DFT results

r2SCAN with spin-orbit coupling in second variation run on Fe2Pd2Pt (I4/mmm, #139) finished: orbital contribution μL to the moment of the most magnetic atom in r²SCAN = 0.058 Bohr magnetons
r2SCAN with spin-orbit coupling in second variation run on FeCo7 (P-6m2, #187) finished: orbital contribution μL to the moment of the most magnetic atom in r²SCAN = 0.060 Bohr magnetons
r2SCAN with spin-orbit coupling in second variation run on Fe3Pd5 (Cmmm) finished: orbital contribution μL to the moment of the most magnetic atom in r²SCAN = 0.055 Bohr magnetons
r2SCAN with spin-orbit coupling in second variation run on MnNiAl2 (P4/mmm, #123) finished: orbital contribution μL to the moment of the most magnetic atom in r²SCAN = 0.013 Bohr magnetons